DFT results

At the RPBE ΔSCF on r²SCAN+rVV10 geometries level, a C atom (bonded to O and Ru, and to Ti of the surface; one of 2 alike) of intact adsorbed RuCpEt(CO)2 on bare (100) face of TiN (adsorption density 0.86 nm⁻²) (remark: its lab check passed, but had no case like this) shows a C 1s BE (vs. EF, one-point calibration to experiment) of 285.30 eV.
According to RPBE ΔSCF on r²SCAN+rVV10 geometries, a C atom (bonded to 3 H and N; one of 4 alike) of intact adsorbed Mo(NtBu)2(NMe2)2 on clean Mo(110) surface (adsorption density 0.65 nm⁻²) (remark: its lab check passed, but had no case like this; at best metastable, as a reacted form is lower) has a C 1s BE (vs. EF, one-point calibration to experiment) of 285.40 eV.
At the HSE06 ΔSCF on r²SCAN+rVV10 geometries level, a C atom (bonded to H, 2 C and Hf; one of 5 alike) of intact adsorbed HfCp(NMe2)3 on bare (111) slab of bixbyite-phase In₂O₃ (adsorption density 0.56 nm⁻²) (remark: its lab check passed, but had no case like this; at best metastable, as a reacted form is lower) shows a BE(C 1s) relative to E_vac of the surface prior to adsorption (single-line experimental calibration) of 290.04 eV.
At the r²SCAN ΔSCF on r²SCAN+rVV10 geometries level, a C atom (in C3H9Si; bonded to 3 H and Si; one of 3 alike) of reacted SiMe3Cl (split into C3H9FSi (with F from the slab, with no bond to the surface) and Cl (on Zn)) on fluorinated wurtzite ZnO(0001), with 5.6 bridging F per nm² (adsorption density 0.92 nm⁻²) (remark: its lab check passed, but had no case like this; the slab has an unscreened polarization field; the slab's own field lowers the top's lines by roughly 0.2 eV against the substrate's; other products may be lower) shows a BE(C 1s) relative to E_vac of the surface prior to adsorption (single-line experimental calibration) of 289.89 eV.
At the r²SCAN ΔSCF on r²SCAN+rVV10 geometries level, a C atom (bonded to 2 H, O and C) of intact adsorbed BuOH on hydroxylated (001) surface of anatase TiO₂ with 4.7 terminal OH groups per nm² (adsorption density 0.78 nm⁻²) (remark: the real surface's full reconstruction is left out) shows a BE(C 1s) relative to E_vac of the surface prior to adsorption (single-line experimental calibration) of 292.09 eV.
At the RPBE ΔSCF on r²SCAN+rVV10 geometries level, a C atom (bonded to 3 H and Si; one of 2 alike) of intact adsorbed SiMe2(NMe2)2 on clean Pd(111) surface (adsorption density 0.95 nm⁻²) (remark: its lab check passed, but had no case like this) shows a C 1s BE (vs. EF, one-point calibration to experiment) of 284.22 eV.
At the HSE06 ΔSCF on r²SCAN+rVV10 geometries level, a C atom (bonded to H, 2 C and Al; one of 3 alike) of intact adsorbed Al(iPr)3 on α-cristobalite SiO₂(101) with 4.9 Q³ silanols/nm² (adsorption density 0.61 nm⁻²) (remark: its lab check passed, but had no case like this) shows a BE(C 1s) relative to E_vac of the surface prior to adsorption (single-line experimental calibration) of 288.51 eV.
At the r²SCAN ΔSCF on r²SCAN+rVV10 geometries level, a C atom (bonded to 3 H and Al; C-Al 1.97 Å) of intact adsorbed AlMe2Cl on hydroxylated monoclinic ZrO₂(1̄11) surface (4.5 bridging OH/nm²) (adsorption density 0.75 nm⁻²) (remark: its lab check passed, but had no case like this; partly dissociated, with a bond stretched by over 18%; a bond of the surface opens) shows a BE(C 1s) relative to E_vac of the surface prior to adsorption (single-line experimental calibration) of 287.80 eV.
According to PBEsol ΔSCF on r²SCAN+rVV10 geometries, a C atom (in CH3; bonded to 3 H, and to 3 Co of the surface; one of 3 alike) of the adsorbed product of the step AlMe* → Al* + Me* (earlier: AlMe3 monomer dissociates at its bond to Me, then the fragment gives Me to the face) on clean Co(0001) surface (adsorption density 1.19 nm⁻²) (remark: its lab check passed, but had no case like this; the product may have lower forms) has a C 1s BE (vs. EF, one-point calibration to experiment) of 284.02 eV.
According to LAK ΔSCF on r²SCAN geometries, a C atom (bonded to 5 Ti at 2.00 to 2.11 Å; 2.0 Å from the defect's centre; 2.2 Å into the electrode from the electrode's other outer plane) at a Ti vacancy (4.1 Å into the electrode from the electrode's outer plane) in a stack of Ti₃AlC(001)/m-HfO₂(001)/Ti₃AlC(001) MIM structure (remark: atoms' shifts narrowly missed their lab check; one small model of the interface; the stack's own moments are left out) has a Fermi-level-referenced C 1s binding energy (calibrated with one measured line) of 281.55 eV and a C 1s core-level shift relative to the mean binding energy inside the defect-free electrode of -0.45 eV.
According to r²SCAN ΔSCF on r²SCAN+rVV10 geometries, a C atom (bonded to 2 F, and to O and Hf of the surface) of intact adsorbed CF2 on OH-terminated amorphous HfO₂ (6.7 OH nm⁻²) (adsorption density 0.84 nm⁻²) (remark: its lab check passed, but had no case like this; one small patch, and a learned potential made the glass; partly dissociated, with a bond stretched by over 18%; at best metastable, as a reacted form is lower; a bond of the surface opens) has a BE(C 1s) relative to E_vac of the surface prior to adsorption (single-line experimental calibration) of 292.98 eV.
At the r²SCAN ΔSCF on r²SCAN+rVV10 geometries level, a C atom (bonded to 3 H and N; C-N 1.49 Å; one of 7 alike) of intact adsorbed Sn(NMe2)4 on beta-Si₃N₄ (0001) (clean surface) (adsorption density 0.67 nm⁻²) (remark: its lab check passed, but had no case like this; the surface is metastable, as it has a lower form) shows a BE(C 1s) relative to E_vac of the surface prior to adsorption (single-line experimental calibration) of 291.53 eV.
According to PBEsol ΔSCF on r²SCAN+rVV10 geometries, a C atom (bonded to H, N and C; one of 2 alike) of intact adsorbed pyridine on Si₀.₅Ge₀.₅(100)-(2×1) with the dangling bond of every dimer atom saturated by one Cl (adsorption density 0.82 nm⁻²) (remark: one random arrangement of the alloy; a bond of the surface opens; less sure, as electrons probably drifted into a level that the hole pulls down) has a BE(C 1s) relative to E_vac of the surface prior to adsorption (single-line experimental calibration) of 291.79 eV.
According to r²SCAN ΔSCF on r²SCAN+rVV10 geometries, a C atom (in a molecule with no bond to the surface; bonded to 3 H and C; one of 2 alike) of intact adsorbed SiMe3(NEt2) on OH-terminated amorphous Al₂O₃ (7.2 OH nm⁻²) (adsorption density 0.90 nm⁻²) (remark: its lab check passed, but had no case like this; one small patch, and a learned potential made the glass; the surface is metastable, as it has a lower form) has a BE(C 1s) relative to E_vac of the surface prior to adsorption (single-line experimental calibration) of 289.80 eV.
According to PBEsol ΔSCF on r²SCAN+rVV10 geometries, a C atom (bonded to 2 H, C and Si) of intact adsorbed (3-aminopropyl)triethoxysilane on (0001) surface of ruthenium with every fcc hollow occupied by one hydrogen atom (adsorption density 0.63 nm⁻²) (remark: its lab check passed, but had no case like this; at best metastable, as a reacted form is lower; the hole is probably overscreened in this small cell) has a C 1s BE (vs. EF, one-point calibration to experiment) of 284.63 eV.
At the HSE06 ΔSCF on r²SCAN+rVV10 geometries level, a C atom (bonded to 3 H and Al; one of 2 alike) of intact adsorbed AlMe3 on bare (110) face of GaAs (adsorption density 0.74 nm⁻²) (remark: its lab check passed, but had no case like this) shows a BE(C 1s) relative to E_vac of the surface prior to adsorption (single-line experimental calibration) of 288.47 eV.
At the PBEsol ΔSCF on r²SCAN+rVV10 geometries level, a C atom (in C6H14N; bonded to H, N and 2 C; one of 2 alike) of the adsorbed product of the step SiH3(NiPr2) → SiH3* + NiPr2* on pristine p(2×2)-reconstructed Ge(100) with buckled dimers (adsorption density 0.78 nm⁻²) (remark: its lab check passed, but had no case like this; the product may have lower forms) shows a BE(C 1s) relative to E_vac of the surface prior to adsorption (single-line experimental calibration) of 290.33 eV.
At the r²SCAN ΔSCF on r²SCAN+rVV10 geometries level, a C atom (bonded to 3 H and Al) of intact adsorbed AlMe2Cl on clean W(110) surface (adsorption density 0.88 nm⁻²) (remark: its lab check passed, but had no case like this; at best metastable, as a reacted form is lower) shows a C 1s BE (vs. EF, one-point calibration to experiment) of 283.10 eV.
At the HSE06 ΔSCF on r²SCAN+rVV10 geometries level, a C atom (bonded to 3 H and N; C-N 1.45 Å; one of 6 alike) of intact adsorbed Sn(NMe2)4 on F–Si(100)(2×1) with one Si–F bond per dimer atom (adsorption density 0.85 nm⁻²) (remark: its lab check passed, but had no case like this; at best metastable, as a reacted form is lower) shows a BE(C 1s) relative to E_vac of the surface prior to adsorption (single-line experimental calibration) of 291.91 eV.
At the HSE06 ΔSCF on r²SCAN+rVV10 geometries level, a C atom (in C2H5S; bonded to 2 H, C and S) of reacted EtSH (split into C2H5S (on Si) and H (on C)) on clean 4H-SiC(112̄0) surface (adsorption density 0.93 nm⁻²) (remark: its lab check passed, but had no case like this; other products may be lower) shows a BE(C 1s) relative to E_vac of the surface prior to adsorption (single-line experimental calibration) of 290.14 eV and a ΔBE(C 1s) vs. the substrate peak of 2.25 eV.
According to PBEsol ΔSCF on r²SCAN+rVV10 geometries, a C atom (in C2H5; bonded to 3 H and C) of the adsorbed product of the step ZnEt2 → ZnEt* + Et* on clean Pt(111) surface (adsorption density 0.94 nm⁻²) (remark: its lab check passed, but had no case like this; the program warned about the relaxation's electronic state; the product may have lower forms) has a C 1s BE (vs. EF, one-point calibration to experiment) of 283.48 eV.
According to HSE06 ΔSCF on r²SCAN+rVV10 geometries, a surface C atom (bonded to 3 C, and to O of the adsorbate; 0.1 Å above the adsorbate-free surface's top heavy atom) beside reacted MeOH (split into CH3O (on C) and H (on C)) on clean diamond(100) in the symmetric-dimer (2×1) structure (adsorption density 0.99 nm⁻²) (remark: other products may be lower) has a BE(C 1s) relative to E_vac of the surface prior to adsorption (single-line experimental calibration) of 292.08 eV and a ΔBE(C 1s) vs. the substrate peak of 1.08 eV.
At the PBEsol ΔSCF on r²SCAN+rVV10 geometries level, a C atom (bonded to H, O and 2 C; C-O 1.42 Å, C-C 1.52 Å) of intact adsorbed Ti(OiPr)4 on clean Cu(111) surface (adsorption density 0.67 nm⁻²) (remark: its lab check passed, but had no case like this; the hole is probably overscreened in this small cell; a charge-transfer final state, so the main line may lie higher) shows a C 1s BE (vs. EF, one-point calibration to experiment) of 287.88 eV.
According to r²SCAN ΔSCF on r²SCAN+rVV10 geometries, a C atom (in C3H9Si; bonded to 3 H and Si, and to Ta of the surface; one of 2 alike) of reacted SiHMe3 (split into C3H9Si (on Ta) and H (on Ta)) on bare Ta(110) (coverage 0.81 per nm²) (remark: its lab check passed, but had no case like this; other products may be lower) has a C 1s BE (vs. EF, one-point calibration to experiment) of 283.89 eV.
At the PBEsol ΔSCF on r²SCAN+rVV10 geometries level, a C atom (bonded to H and 2 C; one of 4 alike) of intact adsorbed benzotriazole on uncovered, distorted (100) face of TaN in its cubic phase (adsorption density 0.65 nm⁻²) (remark: its lab check passed, but had no case like this; the thin slab distorts; the surface is metastable, as it has a lower form; the slab is probably too thin, so it may be 0.4 eV off) shows a C 1s BE (vs. EF, one-point calibration to experiment) of 284.88 eV.
According to HSE06 ΔSCF on r²SCAN+rVV10 geometries, a C atom (in C9H21O3Ti; bonded to H, O and 2 C; C-O 1.44 Å, C-C 1.51 to 1.52 Å; one of 2 alike) of the adsorbed product of the step O-H* + Ti(OiPr)4 → O-Ti(OiPr)3* + iPrOH on hydroxylated (010) face of beta-Ga₂O₃ bearing 5.8 terminal and 5.8 bridging OH groups per square nanometer (adsorption density 0.73 nm⁻²) (remark: its lab check passed, but had no case like this; the product may have lower forms) has a BE(C 1s) relative to E_vac of the surface prior to adsorption (single-line experimental calibration) of 291.29 eV.
At the HSE06 ΔSCF on r²SCAN+rVV10 geometries level, a C atom (bonded to 3 H and Al) of intact adsorbed AlMe2Cl on AlN(0001), with three F for every four top Al atoms (coverage 1.00 per nm²) (remark: its lab check passed, but had no case like this; the slab has an unscreened polarization field; the slab's own field lowers the top's lines by roughly 0.55 eV against the substrate's; at best metastable, as a reacted form is lower; a bond of the surface opens) shows a BE(C 1s) relative to E_vac of the surface prior to adsorption (single-line experimental calibration) of 289.62 eV.
According to RPBE ΔSCF on r²SCAN+rVV10 geometries, a C atom (in C5H7O2; bonded to O and 2 C; one of 2 alike) of the adsorbed product of the step Cu(acac)2 → Cu(acac)* + acac* on clean Ir(111) surface (adsorption density 0.98 nm⁻²) (remark: its lab check passed, but had no case like this; the product may have lower forms) has a C 1s BE (vs. EF, one-point calibration to experiment) of 285.45 eV.
At the HSE06 ΔSCF on r²SCAN+rVV10 geometries level, a C atom (in C8H20N2OTa; bonded to N and 3 C) of the adsorbed product of the step O-Ta(NtBu)(NEt2)2* + H2O → O-Ta(NtBu)(NEt2)(OH)* + HNEt2 (earlier: Ta(NtBu)(NEt2)3 binds at O-H and loses NEt2 as HNEt2) on OH-terminated amorphous InGaZnO₄ (6.9 OH nm⁻²) (adsorption density 0.86 nm⁻²) (remark: its lab check passed, but had no case like this; one small patch, and a learned potential made the glass; the surface is metastable, as it has a lower form; the product may have lower forms) shows a BE(C 1s) relative to E_vac of the surface prior to adsorption (single-line experimental calibration) of 290.12 eV.
According to PBEsol ΔSCF on r²SCAN+rVV10 geometries, a C atom (bonded to 3 H and C; one of 4 alike) of intact adsorbed Hf(NEtMe)4 on bare NiSi(010), in the setting Pnma, whose b is the shortest axis (coverage 0.44 per nm²) (remark: its lab check passed, but had no case like this; the thin slab distorts; the surface is metastable, as it has a lower form; a charge-transfer final state, so the main line may lie higher) has a C 1s BE (vs. EF, one-point calibration to experiment) of 285.98 eV.
At the r²SCAN ΔSCF level, an added C atom (bonded to 1 Si at 1.84 Å and 3 Mo at 2.09 to 2.20 Å; 1.4 Å outside the electrode's outer plane) at C on O's site (1.4 Å outside the electrode's outer plane) in a stack of Mo(110)/a-SiO₂/Mo(110) MIM structure with 1.8 added oxygen atoms per nm² (remark: atoms' shifts narrowly missed their lab check; one small model of the interface; the stack has a lower, rebuilt form; the oxide's binding energies are probably too high) shows a Fermi-level-referenced C 1s binding energy (calibrated with one measured line) of 282.31 eV.
According to PBEsol ΔSCF on r²SCAN+rVV10 geometries, a C atom (in C8H20N2OTa; bonded to N and 3 C) of the adsorbed product of the step O-Ta(NtBu)(NEt2)2* + H2O → O-Ta(NtBu)(NEt2)(OH)* + HNEt2 (earlier: Ta(NtBu)(NEt2)3 binds at O-H and loses NEt2 as HNEt2) on hydroxylated hexagonal La2O3(0001), with 10.0 OH per nm² (coverage 0.83 per nm²) (remark: its lab check passed, but had no case like this; one of several forms of this termination; the surface is metastable, as it has a lower form; the product may have lower forms; a little less sure, as it converged slowly) has a BE(C 1s) relative to E_vac of the surface prior to adsorption (single-line experimental calibration) of 289.57 eV.